Calculated properties

Crystal  Space group  System  Method  Remark  Result
vanadium(III) nitride (VN)  Fm-3m  cleavage along the (110) plane, cleavage across an interplanar gap of 1.45 Å, exposing V and N atoms on each side  RPBE on rescaled r2SCAN geometries  not checked against measurements; a lower magnetic state may have been missed; may be of another magnetic state; in r2SCAN the structure is unstable, or nearly so, even before it's strained  unrelaxed cleavage energy (total for both faces) 4.57 J m⁻²
moly disilicide (MoSi2)  P6222  cleavage along the (10-11) plane, C40-type, cleavage dividing a single atomic layer between the two surfaces, both faces Si-terminated  RPBE on rescaled r2SCAN geometries  not checked against measurements; may be of another magnetic state; treated as a metal, though r2SCAN gives it a small gap; this cut was chosen for its relaxed work, and a flat one may break fewer bonds  unrelaxed cleavage energy (total for both faces) 4.17 J m⁻²; peak cohesive stress in unrelaxed cleavage, approximated by the stress at r2SCAN's peak-stress opening 32.4 GPa
iron monoaluminide (FeAl)  Pm-3m  cleavage along the (211) plane, cleavage across an interplanar gap of 1.16 Å, exposing Fe and Al atoms on each side  RPBE on rescaled r2SCAN geometries  not checked against measurements  unrelaxed cleavage energy (total for both faces) 5.14 J m⁻²; peak cohesive stress in unrelaxed cleavage, approximated by the stress at r2SCAN's peak-stress opening 32.0 GPa